DFT results

crystal & symmetry & case & functional & result \\
\hline
cobalt & Fm$\bar{3}$m & Br in an interstitial position, FM, ground-state site, Br with 6 Co nearest neighbours, surrounding Co displaced from ideal positions & RPBE & ħω_min of the three Br normal modes (frozen host) 25 meV; second-lowest of the three local vibrational mode energies of Br (host atoms fixed) 25 meV; highest vibrational mode energy ħω of Br (host atoms fixed) 32 meV \\
platinum dialuminide & Fm$\bar{3}$m & V_Al–Br complex, Br coordinated by 4 Pt and 6 Al & r2SCAN & ħω_min of the three Br normal modes (frozen host) 15 meV; second-lowest of the three local vibrational mode energies of Br (host atoms fixed) 15 meV; highest vibrational mode energy ħω of Br (host atoms fixed) 15 meV \\
rhodium silicide & Pnma & Br hopping between interstitial positions, at the rate-limiting saddle point for three-dimensional migration, Br adjacent to 3 Rh and 3 Si, host Si shifted off the lattice sites, while at equilibrium Br replaces one Si and pushes it out & r2SCAN & vibrational quantum of Br for the lower of two modes orthogonal to the reaction coordinate (rigid host) 27 meV; higher vibrational energy ħω of Br perpendicular to the migration path (host atoms fixed) 41 meV \\
vanadium disilicide & P6$_2$22 & Br bound to the V vacancy, Br coordination: 4 V + 8 Si, one Si atom shifted from Si site to V site & r2SCAN & ħω_min of the three Br normal modes (frozen host) 22 meV; second-lowest of the three local vibrational mode energies of Br (host atoms fixed) 24 meV; highest vibrational mode energy ħω of Br (host atoms fixed) 26 meV \\
nickel monosilicide & Pnma & Br hopping between interstitial positions, kick-out ground state (Br substituting for Si, the Si ejected), highest-energy transition state for diffusion along [010], 3 Ni and 3 Si neighbours of Br, both Ni and Si atoms pushed off their sites & r2SCAN & vibrational quantum of Br for the lower of two modes orthogonal to the reaction coordinate (rigid host) 20 meV; higher vibrational energy ħω of Br perpendicular to the migration path (host atoms fixed) 24 meV \\